{"formula": "HfTi3Si2Ge2", "sg": "Pm", "xc": "LDA", "mean density of states in a window of roughly ±0.2 eV centred on EF [states/eV per atom]": 0.291}
{"formula": "Ni3Cu4", "sg": "C2/m", "xc": "PBE", "remark": "doubtful", "mean density of states in a window of roughly ±0.2 eV centred on EF [states/eV per atom]": 0.828, "spin polarization near EF [%]": -22.84}
{"formula": "ScPd2In", "sg": "Fm-3m", "case": "on the lattice of ScAg2In", "xc": "r2SCAN", "mean density of states in a window of roughly ±0.2 eV centred on EF [states/eV per atom]": 0.520, "mean carrier speed at the Fermi energy [10⁵ m/s]": 6.652}
{"formula": "hexagonal Eu2O3", "xc": "PBEsol", "mean density of states in a window of roughly ±0.2 eV centred on EF [states/eV per atom]": 1.747, "spin polarization near EF [%]": 100, "largest local spin magnetic moment μ_spin [μB]": 6.046}
{"formula": "Ta3Nb2N5", "sg": "Amm2", "case": "+1% biaxial strain in the (001) plane", "xc": "PBEsol", "mean density of states in a window of roughly ±0.2 eV centred on EF [states/eV per atom]": 0.056, "E_strain [meV atom⁻¹]": 5.130, "mean in-plane stress σ∥ (positive = tensile) [GPa]": 7.625}
{"formula": "alpha-Sn", "case": "-1.5% biaxial strain in the (001) plane", "xc": "PBEsol", "mean density of states in a window of roughly ±0.2 eV centred on EF [states/eV per atom]": 0.068, "E_strain [meV atom⁻¹]": 2.901, "mean in-plane stress σ∥ (positive = tensile) [GPa]": -0.923}
{"formula": "KLaIrO4", "sg": "I4mm", "xc": "WC", "mean density of states in a window of roughly ±0.2 eV centred on EF [states/eV per atom]": 0.523}
{"formula": "Ru7Ni3", "sg": "Amm2", "case": "+1.6% biaxial strain in the (100) plane", "xc": "PBE", "mean density of states in a window of roughly ±0.2 eV centred on EF [states/eV per atom]": 1.227, "E_strain [meV atom⁻¹]": 10.65, "mean in-plane stress σ∥ (positive = tensile) [GPa]": 8.062}
{"formula": "HfTaMoC3", "sg": "P3m1", "case": "+3% shear strain between [1-100] and [11-20]", "xc": "r2SCAN", "mean density of states in a window of roughly ±0.2 eV centred on EF [states/eV per atom]": 0.384, "E_strain [meV atom⁻¹]": 6.453, "τ [GPa]": 6.045}
{"formula": "C15 ZrMo2", "sg": "Fd-3m", "xc": "PBEsol", "mean density of states in a window of roughly ±0.2 eV centred on EF [states/eV per atom]": 0.545}
{"formula": "Sc2FeAl3", "sg": "R-3m", "xc": "PBE", "mean density of states in a window of roughly ±0.2 eV centred on EF [states/eV per atom]": 0.892, "spin polarization near EF [%]": -19.60, "largest local spin magnetic moment μ_spin [μB]": 1.804}
{"formula": "CuMgSe2", "sg": "R3m", "case": "+2% uniaxial strain along [0001]", "xc": "PBEsol", "mean density of states in a window of roughly ±0.2 eV centred on EF [states/eV per atom]": 0.577, "mean carrier speed at the Fermi energy [10⁵ m/s]": 3.531, "E_strain [meV atom⁻¹]": 1.355, "longitudinal stress in uniaxial tension (+) or compression (−) [GPa]": 1.109}
{"formula": "RuCo", "sg": "C2/m", "xc": "PBE", "mean density of states in a window of roughly ±0.2 eV centred on EF [states/eV per atom]": 1.290, "mean carrier speed at the Fermi energy [10⁵ m/s]": 3.089, "spin polarization near EF [%]": 7.48, "largest local spin magnetic moment μ_spin [μB]": 0.981}
{"formula": "In5Ga3", "sg": "Pmmm", "case": "+4.5% shear strain between [001] and [010]", "xc": "PBEsol", "remark": "doubtful", "mean density of states in a window of roughly ±0.2 eV centred on EF [states/eV per atom]": 0.407, "E_strain [meV atom⁻¹]": 0.256}
{"formula": "TaIrO4", "sg": "Cmmm", "case": "on the lattice of TaNbO4", "xc": "PBE", "mean density of states in a window of roughly ±0.2 eV centred on EF [states/eV per atom]": 0.392, "spin polarization near EF [%]": -6.19, "largest local spin magnetic moment μ_spin [μB]": 0.140}
{"formula": "Zr6CN3", "sg": "R3", "case": "+1.5% uniaxial strain along [0001]", "xc": "LDA", "mean density of states in a window of roughly ±0.2 eV centred on EF [states/eV per atom]": 0.629}